First-principles data

Al₃Ni₅ [Cmmm], 0.2 at.% Al excess, a < b
functional: r2SCAN + dilute-defect thermodynamics
remark: this method missed its lab check on diffusion in compounds; a lower form of the defect may exist
effective activation energy at 300 °C of diffusion by the Ni antisite-vacancy pair, formation plus migration (along c): 4.30 eV